Relaxed structures from a DFT study of these cases:
- the N-S pair (interstitial N and S on Ru's site) in Ru (P63/mmc); 96-site supercell
- interstitial N in Ru (P63/mmc); 96-site supercell
- S on Ru's site in Ru (P63/mmc); 96-site supercell

They can include metastable forms, forms that only their symmetry keeps from distorting, and reference structures, such as a clean host or a free molecule. Many lattices were held, and may come from another functional. Learned potentials proposed many of the starting structures, and made any amorphous part.

A supercell with interstitial N and S in place of Ru (1 N, 95 Ru and 1 S atoms), relaxed in r2SCAN:
97
Lattice="10.8325 0 0 -5.4162 9.3812 0 0 0 12.8055" pbc="T T T"
Ru 8.23 1.513 1.03
Ru 2.715 1.575 1.017
Ru -1.324 3.926 1.045
Ru 4.027 3.924 1.046
Ru 6.78 4.025 1.03
Ru -1.341 8.599 1.017
Ru 1.35 8.561 1.046
Ru 5.282 1.486 1.061
Ru -0.014 1.558 1.062
Ru 1.352 3.908 1.063
Ru -2.72 6.245 1.062
Ru -0.002 6.253 1.063
Ru 2.712 6.257 1.059
Ru 5.427 6.251 1.059
Ru -4.052 8.605 1.065
Ru 4.065 8.611 1.059
N 6.732 2.323 2.116
Ru 6.83 0.66 3.224
Ru 1.34 0.792 3.186
Ru 9.519 0.763 3.228
Ru -0.007 3.128 3.201
Ru 2.706 3.185 3.196
Ru 5.341 3.24 3.224
Ru 8.209 3.176 3.241
Ru -1.357 5.466 3.201
Ru 1.355 5.473 3.205
Ru 4.061 5.476 3.198
Ru 6.774 5.517 3.228
Ru -2.707 7.801 3.186
Ru 0.049 7.787 3.196
Ru 2.71 7.815 3.198
Ru 5.424 7.822 3.197
S 3.857 0.663 3.655
Ru 0.005 1.562 5.349
Ru 5.423 1.568 5.329
Ru 1.355 3.905 5.345
Ru -2.708 6.259 5.349
Ru -0.003 6.257 5.345
Ru 2.711 6.256 5.347
Ru 5.415 6.262 5.346
Ru -4.065 8.598 5.336
Ru 4.068 8.595 5.346
Ru 2.657 1.594 5.377
Ru 8.126 1.561 5.355
Ru -1.345 3.914 5.359
Ru 4.052 3.919 5.354
Ru 6.769 3.912 5.355
Ru -1.353 8.54 5.377
Ru 1.358 8.586 5.354
Ru 1.344 0.774 7.481
Ru 4.063 0.782 7.484
Ru 6.764 0.776 7.463
Ru 9.478 0.779 7.475
Ru -0.001 3.129 7.473
Ru 2.707 3.141 7.489
Ru 5.408 3.124 7.463
Ru 8.125 3.127 7.473
Ru -1.353 5.471 7.473
Ru 1.353 5.472 7.474
Ru 4.061 5.471 7.476
Ru 6.768 5.473 7.475
Ru -2.72 7.813 7.481
Ru 0.011 7.81 7.489
Ru 2.707 7.818 7.476
Ru 5.421 7.82 7.476
Ru -0.004 1.563 9.6
Ru 2.7 1.565 9.6
Ru 5.415 1.563 9.611
Ru 8.122 1.561 9.6
Ru -1.354 3.909 9.604
Ru 1.349 3.913 9.603
Ru 4.062 3.907 9.618
Ru 6.767 3.908 9.6
Ru 0.001 6.248 9.603
Ru -2.71 6.251 9.6
Ru 2.705 6.252 9.604
Ru 5.413 6.257 9.599
Ru -4.064 8.599 9.618
Ru -1.357 8.592 9.6
Ru 1.352 8.6 9.618
Ru 4.063 8.595 9.599
Ru 1.347 0.785 11.728
Ru 4.048 0.774 11.725
Ru 6.763 0.779 11.73
Ru 9.485 0.774 11.712
Ru 0.003 3.127 11.732
Ru 2.701 3.13 11.731
Ru 5.41 3.122 11.73
Ru 8.127 3.128 11.722
Ru -1.352 5.474 11.732
Ru 1.352 5.471 11.738
Ru 4.058 5.475 11.731
Ru 6.767 5.482 11.712
Ru -2.709 7.81 11.728
Ru -0.002 7.81 11.731
Ru 2.709 7.813 11.731
Ru 5.416 7.817 11.736

A supercell with interstitial N and S in place of Ru (1 N, 95 Ru and 1 S atoms), relaxed in r2SCAN:
97
Lattice="10.8325 0 0 -5.4162 9.3812 0 0 0 12.8055" pbc="T T T"
Ru 5.039 1.346 0.585
Ru 4.039 3.903 1.05
Ru 1.338 8.582 1.05
Ru 8.178 1.547 1.072
Ru -0.022 1.557 1.078
Ru 2.613 1.593 1.134
Ru -1.335 3.92 1.071
Ru 1.348 3.91 1.083
Ru 6.782 3.964 1.072
Ru -2.725 6.238 1.078
Ru -0.002 6.249 1.083
Ru 5.42 6.241 1.075
Ru 2.713 6.257 1.082
Ru -1.376 8.502 1.134
Ru -4.07 8.595 1.092
Ru 4.053 8.609 1.075
N 6.338 2.095 1.729
Ru 1.341 0.78 3.223
Ru 4.052 0.776 3.183
Ru 6.783 0.779 3.215
Ru 9.496 0.776 3.231
Ru 0.004 3.13 3.212
Ru 2.718 3.133 3.214
Ru 5.421 3.14 3.215
Ru 8.168 3.152 3.246
Ru -1.35 5.474 3.212
Ru 1.356 5.473 3.214
Ru 4.066 5.459 3.21
Ru 6.774 5.49 3.231
Ru -2.716 7.807 3.223
Ru 0.01 7.823 3.214
Ru 2.698 7.828 3.21
Ru 5.413 7.816 3.212
Ru 0.006 1.567 5.348
Ru 2.712 1.571 5.341
Ru 5.412 1.561 5.342
Ru 8.132 1.561 5.349
Ru -1.343 3.915 5.347
Ru 1.356 3.911 5.342
Ru 6.772 3.917 5.349
Ru -2.702 6.258 5.348
Ru 0.003 6.255 5.342
Ru 2.715 6.258 5.341
Ru 5.416 6.26 5.341
Ru -1.345 8.599 5.341
Ru 4.067 8.596 5.341
Ru 4.061 3.912 5.357
Ru -4.06 8.601 5.351
Ru 1.356 8.596 5.357
Ru 1.358 0.785 7.47
Ru 4.072 0.787 7.482
Ru 6.777 0.78 7.468
Ru 9.49 0.783 7.471
Ru 0.005 3.133 7.477
Ru 2.711 3.134 7.467
Ru 5.418 3.133 7.468
Ru 8.134 3.132 7.46
Ru -1.346 5.474 7.477
Ru 1.36 5.476 7.467
Ru 4.071 5.479 7.474
Ru 6.777 5.482 7.471
Ru -2.703 7.819 7.47
Ru 0.008 7.817 7.467
Ru 2.718 7.821 7.474
Ru 5.423 7.822 7.472
Ru 0.007 1.564 9.602
Ru 2.708 1.592 9.601
Ru 5.444 1.579 9.585
Ru 8.146 1.575 9.588
Ru -1.345 3.914 9.606
Ru 1.362 3.914 9.599
Ru 4.065 3.919 9.6
Ru 6.791 3.922 9.588
Ru -2.704 6.26 9.602
Ru 0.008 6.258 9.599
Ru 2.716 6.258 9.6
Ru 5.421 6.262 9.605
Ru -4.061 8.6 9.601
Ru -1.329 8.585 9.601
Ru 1.364 8.597 9.6
Ru 4.071 8.6 9.605
S 3.668 0.554 11.487
Ru 6.84 0.761 11.675
Ru 9.469 0.787 11.739
Ru 0.008 3.125 11.74
Ru 8.13 3.13 11.725
Ru 2.692 3.195 11.743
Ru 5.433 3.198 11.675
Ru -1.352 5.48 11.74
Ru 1.35 5.47 11.744
Ru 4.067 5.479 11.737
Ru 6.77 5.461 11.739
Ru 0.051 7.77 11.743
Ru 2.716 7.819 11.737
Ru 5.422 7.821 11.746
Ru 1.32 0.787 11.757
Ru -2.721 7.785 11.757

A supercell with interstitial N and S in place of Ru (1 N, 95 Ru and 1 S atoms), relaxed in r2SCAN:
97
Lattice="10.8325 0 0 -5.4162 9.3812 0 0 0 12.8055" pbc="T T T"
Ru 8.195 1.496 1.017
Ru -1.363 3.904 1.043
Ru 4.015 3.929 1.039
Ru 6.747 4.003 1.017
Ru 1.348 8.549 1.039
Ru 5.327 1.512 1.051
Ru -0.026 1.557 1.063
Ru 2.713 1.559 1.066
Ru 1.347 3.898 1.067
Ru -2.727 6.235 1.063
Ru 5.416 6.244 1.056
Ru -0.013 6.254 1.067
Ru 2.707 6.253 1.067
Ru -4.066 8.597 1.057
Ru -1.355 8.606 1.066
Ru 4.053 8.605 1.056
N 6.761 2.34 2.12
Ru 6.767 0.668 3.216
Ru 9.523 0.739 3.209
Ru 1.351 0.787 3.196
Ru 4.026 0.761 3.228
Ru 0.029 3.113 3.205
Ru 2.712 3.13 3.203
Ru 5.316 3.181 3.216
Ru -1.351 5.505 3.205
Ru 1.351 5.471 3.205
Ru 4.06 5.458 3.201
Ru 6.755 5.532 3.209
Ru -2.705 7.812 3.196
Ru 0.005 7.82 3.203
Ru 2.695 7.823 3.201
Ru 5.406 7.812 3.2
S 8.51 3.35 3.649
Ru 0.013 1.553 5.347
Ru 2.706 1.565 5.344
Ru 8.141 1.559 5.321
Ru 6.775 3.926 5.321
Ru -2.71 6.271 5.347
Ru 2.711 6.256 5.338
Ru 5.417 6.26 5.344
Ru -4.056 8.603 5.332
Ru -1.354 8.597 5.344
Ru 4.067 8.597 5.344
Ru 5.423 1.567 5.351
Ru 1.374 3.908 5.351
Ru 4.07 3.913 5.352
Ru 0.009 6.272 5.351
Ru 1.362 8.604 5.352
Ru -1.249 3.969 5.459
Ru 1.355 0.779 7.475
Ru 4.068 0.785 7.468
Ru 6.776 0.79 7.466
Ru 9.484 0.787 7.463
Ru 0.033 3.116 7.51
Ru 2.717 3.132 7.479
Ru 5.426 3.128 7.466
Ru 8.127 3.128 7.478
Ru -1.347 5.506 7.51
Ru 1.362 5.477 7.476
Ru 4.064 5.476 7.471
Ru 6.778 5.475 7.463
Ru -2.71 7.82 7.475
Ru 0.009 7.823 7.479
Ru 2.713 7.818 7.471
Ru 5.424 7.822 7.472
Ru 0.003 1.561 9.611
Ru 2.706 1.562 9.599
Ru 5.419 1.565 9.608
Ru 8.126 1.561 9.604
Ru -1.349 3.912 9.613
Ru 1.361 3.913 9.61
Ru 4.059 3.912 9.6
Ru 6.769 3.912 9.604
Ru -2.709 6.258 9.611
Ru 0.007 6.258 9.61
Ru 2.707 6.253 9.604
Ru 5.413 6.258 9.598
Ru -4.06 8.601 9.607
Ru -1.356 8.598 9.599
Ru 1.355 8.596 9.6
Ru 4.064 8.595 9.598
Ru 1.352 0.785 11.738
Ru 4.051 0.775 11.709
Ru 6.767 0.772 11.714
Ru 9.49 0.771 11.705
Ru -0.004 3.124 11.744
Ru 2.7 3.125 11.729
Ru 5.406 3.129 11.714
Ru 8.123 3.126 11.731
Ru -1.358 5.47 11.744
Ru 1.351 5.471 11.749
Ru 4.054 5.475 11.73
Ru 6.767 5.488 11.705
Ru -2.707 7.814 11.738
Ru -0.006 7.812 11.729
Ru 2.706 7.81 11.73
Ru 5.411 7.815 11.734
